DFT results

Ca3CdN (space group Pm-3m); r²SCAN; m_e* (DOS): 0.97 m_e; conduction band effective density of states N_c at 300 K: 2.4e+19 cm^-3; separation between the lowest conduction band and the next one of the same spin: 0.14 eV; hole eff. mass: 1.1 m_e; valence-band density-of-states effective mass: 4.8 m_e; effective DOS N_v (T = 300 K): 2.6e+20 cm^-3
Sr3Rh7P2 (strontium rhodium phosphide) (space group R-3m, #166); r²SCAN; reflectivity for light of wavelength 450 nm: 49 %; reflectivity for light of wavelength 550 nm: 52 %; reflectivity for light of wavelength 633 nm: 62 %; reflectivity for light of wavelength 650 nm: 63 %
MgZr2Pd2Zn2 (space group C2/m); r²SCAN; unscreened Drude plasma energy: 3.61 eV; unscreened plasma energy (minimum over polarisation directions): 3.25 eV; ħω of the lowest plasmon: 13.25 eV; quasi-static Q_LSPR (−ε_1/ε_2) at 633 nm: 0.26; total solar absorptance of an opaque surface: 41 %; visible light transmission (VLT) through a 10 nm film: 28 %
Y-Ni-Ga compound YNiGa4 (space group Cmcm, #63); r²SCAN; Ga 4p electron count per atom (filled states): 2.1; occupied Ga 4p band centre relative to E_F: -3.77 eV
Hf-Ti-Mo-Cu compound HfTiMoCu (space group F-43m, #216); r²SCAN; reflectivity for light of wavelength 450 nm: 52 %; reflectivity for light of wavelength 550 nm: 58 %; reflectivity for light of wavelength 633 nm: 59 %; reflectivity for light of wavelength 650 nm: 60 %
BiCuRuO5 (bismuth copper ruthenium oxide) (space group C2/c, #15); r²SCAN+U; shortest Ru–O bond length: 1.78 angstrom; shortest Cu–O bond length: 1.94 angstrom; shortest Bi–O bond length: 2.16 angstrom
BaMg2ZnGe (barium magnesium zinc germanide) (space group I4mm, #107); r²SCAN; Ge 4p electron count per atom (filled states): 4.3; occupied Ge 4p band centre relative to E_F: -1.89 eV
SrMnPu2N4 (space group Cmcm); r²SCAN; magnetization M: 0.00 Bohr magnetons per atom